Computed values

Crystal & Symmetry & Theory & Electronic density of states near the Fermi level (within about 0.4 eV) [states/eV per atom] \\
\hline
C$_{2}$GeSi$_{3}$ & P2$_{1}$ & r²SCAN & 0.097 \\